Formula  Space group  Method  Result
monoclinic cerium plutonium iodide Ce₂PuI₆  C2/m  r²SCAN+rVV10  site moments (Ce) 1.49 μB; site moments (Pu) 5.46 μB
triclinic VSb₃(PO₄)₆  P1  r²SCAN+U  site moments (V) 1.54 μB
Ni6PdPt12  R-3  r2SCAN meta-GGA  site moments (Ni) 1.05 μB; site moments (Pd) 0.18 μB
tetragonal Fe-Ni-Pt compound Fe₂NiPt  I4/mmm  r2SCAN meta-GGA  site moments (Fe) 3.12 μB; site moments (Ni) 0.78 μB; site moments (Pt) 0.39 μB